Calculated properties

* Hf3Nb2Se9Te (P3m1), on the lattice of Hf3V2Se9Te: rVV10 N(E) within ~0.4 eV of E_F 0.359 states/eV per atom
* Hf3Ir2Nb3Ru4 (#123), keeping the Hf3Zr3Ru4Ir2 lattice: r2SCAN-L N(E) within ~0.4 eV of E_F 1.163 states/eV per atom
* Ag2AlTe4Zn (#40): OFR2 N(E) within ~0.4 eV of E_F 0.348 states/eV per atom
* Nb3Si2Sn2Ti (#164), P-3m1 ordering, 20% unlike pairs: SCAN N(E) within ~0.4 eV of E_F 0.507 states/eV per atom
* Ba4BiO6 (R-3c), +2.4% biaxial strain in the (10-10) plane, other dimensions held: BLYP N(E) within ~0.4 eV of E_F 0.236 states/eV per atom
* As2Sc3Te (#194): revTPSS N(E) within ~0.4 eV of E_F 0.303 states/eV per atom
* C3GeSi3Sn (#156): M06-SX N(E) within ~0.4 eV of E_F 0.078 states/eV per atom
* Mo4SiGe (Pmc21): BEEF-vdW N(E) within ~0.4 eV of E_F 0.840 states/eV per atom
* Mn2NbZr (#141), (001)-layered antiferromagnetic order: BEEF-vdW N(E) within ~0.4 eV of E_F 0.885 states/eV per atom, largest local magnetic moment (spin contribution) 0.000 Bohr magnetons
* Nb2PtTa8 (#12): DFT (LDA) N(E) within ~0.4 eV of E_F 0.934 states/eV per atom
* Fe2Nb3W (#123), (110)-layered antiferromagnetic order: SCAN N(E) within ~0.4 eV of E_F 0.874 states/eV per atom, largest local magnetic moment (spin contribution) 1.573 Bohr magnetons
* Ni6CoSi7 (P4/mmm), -1% biaxial strain in the (100) plane: DFT-r2SCAN N(E) within ~0.4 eV of E_F 0.329 states/eV per atom, strain energy per atom 0.558 meV per atom, direction-averaged in-plane stress σ_ip (positive for tension) -0.438 GPa
* HfN7Nb5V (#107): DFT-r2SCAN N(E) within ~0.4 eV of E_F 0.394 states/eV per atom, DOS spin polarization near E_F 8.52 %, largest local magnetic moment (spin contribution) 1.837 Bohr magnetons
* Si3Sn4 (#160), +2% (0001) biaxial strain: DFT-PBEsol N(E) within ~0.4 eV of E_F 0.112 states/eV per atom, strain energy per atom 7.483 meV per atom, direction-averaged in-plane stress σ_ip (positive for tension) 2.101 GPa
* As2Pd4Sb2Zr3 (#121), keeping the Zr3Ni4Sb2As2 lattice: AM05 N(E) within ~0.4 eV of E_F 0.371 states/eV per atom
* Cu2Lu2S5 (#84): optB88-vdW N(E) within ~0.4 eV of E_F 0.290 states/eV per atom